Calculated properties

DFT-PBEsol run on GaHf5 (space group Cmmm), (010) surface plane, 19.6 Å thick film finished: surface energy = 2.1 J/m²
SCAN+rVV10 run on Ca3ZnAl3Sn2 (space group P-62m), (10-10) surface, 12.6 Å film (remark: doubtful: it includes the strain energy of another functional's geometry) finished: surface energy = 0.9 J/m²
PET-OMat-S (machine-learned potential) run on Mg3La (space group P63/mmc), (0001) surface, 7.9 Å film finished: surface energy = 0.7 J/m²
hybrid DFT (HSE06) run on Al3As5BGa (space group R3m), (11-20) surface plane, 3.9 Å thick film finished: surface energy = 0.5 J/m²
hybrid DFT (HSE06) run on AuInNi2 (space group P6mm), (10-10) surface plane, 5.8 Å thick film (remark: doubtful: it includes the strain energy of another functional's geometry) finished: surface energy = 1.2 J/m²
optPBE-vdW run on NiRh3 (space group I4/mmm), (100) surface plane, 5.6 Å thick film (remark: doubtful: it includes the strain energy of another functional's geometry) finished: surface energy = 2.4 J/m²
DFT (r2SCAN) run on Au3Sn2 (space group Fdd2), (010) surface plane, 3.5 Å thick film finished: surface energy = 0.6 J/m²
r2SCAN+SOC run on CTa2 (space group P-31m), (10-10) surface plane, 17.1 Å thick film (remark: doubtful: it includes the strain energy of another functional's geometry) finished: surface energy = 3.5 J/m²
MACE-MPA-0 (machine-learned potential) run on Mn2ZrWO8 (space group Cmmm), (100) surface, 9.7 Å film (remark: not the ground state) finished: surface energy = 1.1 J/m²
PET-OMat-S (machine-learned potential) run on AlC2SnTi4 (space group P-6m2), (11-20) surface plane, 6.2 Å thick film finished: surface energy = 2.1 J/m²
PET-OMat-S (machine-learned potential) run on V5GaAl2 (space group I4/mmm), (100) surface, 9.1 Å film finished: surface energy = 1.9 J/m²
r2SCAN+SOC run on S2Sc3Te2 (space group C2/m), (110) surface plane, 10.7 Å thick film (remark: doubtful: it includes the strain energy of another functional's geometry) finished: surface energy = 0.6 J/m²
PET-OMat-S (machine-learned potential) run on Rh2ZnB (space group Cmcm), (110) surface, 13.9 Å film finished: surface energy = 1.8 J/m²
AM05 run on SScZr (space group P4/nmm), (100) surface plane, 9.0 Å thick film (remark: doubtful: it includes the strain energy of another functional's geometry) finished: surface energy = 1.5 J/m²
DFT (r2SCAN) run on BiCuYb (space group P63mc), (10-10) surface plane, 7.9 Å thick film finished: surface energy = 1.0 J/m²
DFT (r2SCAN) run on Ga2Pt7Sn (space group I4/mmm), (100) surface plane, 8.1 Å thick film finished: surface energy = 1.7 J/m²
PBEsol+SOC run on UPt3 (space group P63/mmc), (0001) surface, 9.9 Å film (remark: doubtful) finished: surface energy = 1.5 J/m²
MACE-MPA-0 (machine-learned potential) run on CuInPd2Sc4 (space group R-3m), (10-10) surface plane, 5.4 Å thick film finished: surface energy = 1.1 J/m²
HSEsol run on Al2Pt8Rh (space group C2/m), (001) surface plane, 17.7 Å thick film (remark: doubtful: it includes the strain energy of another functional's geometry) finished: surface energy = 2.1 J/m²
DFT-PBEsol run on TiCoAl4 (space group Amm2), (010) surface, 7.8 Å film finished: surface energy = 1.7 J/m²
r2SCAN+rVV10 run on MoP2 (space group Cmc21), (100) surface plane, 4.7 Å thick film finished: surface energy = 2.6 J/m²
DFT (LDA) run on BeSe2Zn (space group Pmc21), (010) surface plane, 19.8 Å thick film (remark: doubtful: it includes the strain energy of another functional's geometry) finished: surface energy = 0.5 J/m²
DFT (r2SCAN) run on BaCaSn2Zn2 (space group P-3m1), (11-20) surface plane, 4.7 Å thick film (remark: doubtful: it includes the strain energy of another functional's geometry) finished: surface energy = 0.7 J/m²
DFT (r2SCAN) run on SeSiY2 (space group R-3m), (11-20) surface plane, 8.1 Å thick film finished: surface energy = 1.3 J/m²
PET-OMAD-S (machine-learned potential) run on CdPb2SnTe4 (space group P4mm), (110) surface plane, 9.5 Å thick film finished: surface energy = 0.2 J/m²
SevenNet-0 (machine-learned potential) run on Hf4NiSn (space group P4/mcc), (101) surface plane, 8.4 Å thick film finished: surface energy = 1.4 J/m²
DFT-PBEsol run on GaIn2N5Sc2 (space group Immm), (010) surface plane, 4.6 Å thick film finished: surface energy = 0.9 J/m²
r2SCAN+D3(BJ) run on MgYAu2Zn2 (space group P-3m1), (11-20) surface, 4.4 Å film finished: surface energy = 1.4 J/m²
DFT-PBEsol run on PbSSnTe (space group P21/m), (010) surface plane, 8.6 Å thick film (remark: doubtful: this method may have relaxed the cell to another structure than the given one) finished: surface energy = 0.3 J/m²
hybrid DFT (HSE06) run on LaRu (space group P63/mmc), (11-20) surface, 9.7 Å film (remark: doubtful: it includes the strain energy of another functional's geometry) finished: surface energy = 1.1 J/m²
DFT (r2SCAN) run on PtTa (space group Pmma), (110) surface plane, 8.7 Å thick film finished: surface energy = 2.8 J/m²
DFT-PBEsol run on CoIn2 (space group Fddd), (010) surface plane, 7.0 Å thick film finished: surface energy = 1.1 J/m²